Within r2SCAN meta-GGA, LaScTaNbO8 in I-4 (remark: doubtful: the cell and its end members may not have kept one structure) is found to have an E$_{mix}$ (ref. LaScTa$_{2}$O$_{8}$ and LaScNb$_{2}$O$_{8}$, both I$\bar{4}$) of -1.087 meV/atom.